Calculated properties

Q: What does BEEF-vdW on rev-vdW-DF2 geometries give for an ordered monolayer of the phosphonic acid C12H11O3P (R-PO(OH)2 → RPO3H* + H*, R = biphenyl-4-yl, H* on a surface anion) on clean GaN(10-10) surface (remark: this kind of calculation missed its lab check; at one density or more, protons moved, so the layer isn't quite the equation's product)?
A: The surface coverage that minimizes the energy per molecule (out of 2.43, 3.04 and 4.06) is 3.04 molecules/nm².

Q: What does r2SCAN+rVV10 on rev-vdW-DF2 geometries give for an ordered monolayer of the alcohol C4H10O (R-OH → RO* + H*, R = butyl, H* on a surface anion) on clean rutile TiO2(110) slab (remark: this kind of calculation missed its lab check; sensitive to the slab's thickness; at one density or more, not every molecule is bonded to the surface; at one density or more, protons moved, so the layer isn't quite the equation's product)?
A: The surface coverage that minimizes the energy per molecule (out of 2.61, 3.49 and 5.23) is 3.49 molecules/nm².

Q: What does optB88-vdW on rev-vdW-DF2 geometries give for an ordered monolayer of the alcohol C10H5F17O (R-OH → RO* + H*, R = 1H,1H,2H,2H-perfluorodecyl, H* on a surface anion) on bare tetragonal SrTiO3(001), SrO-ended (remark: this kind of calculation missed its lab check)?
A: The surface coverage that minimizes the energy per molecule (out of 1.65, 2.2 and 3.3) is 1.65 molecules/nm².

Q: What does optB88-vdW on rev-vdW-DF2 geometries give for an ordered monolayer of the phosphonic acid C18H39O3P (R-PO(OH)2 → RPO3H* + ½ H2, R = octadecyl) on bare Ni(111) substrate (remark: this kind of calculation missed its lab check)?
A: The surface coverage that minimizes the energy per molecule (out of 3.21, 3.85 and 4.81) is 3.21 molecules/nm².

Task: estimate the rev-vdW-DF2 result for an ordered monolayer of the carboxylic acid C12H24O2 (R-COOH → RCOO* + ½ H2, R = undecyl) on bare Ir(111) substrate (remark: this kind of calculation missed its lab check).
Answer: surface coverage that minimizes the energy per molecule (out of 3.93, 4.49 and 5.24) 4.49 molecules/nm²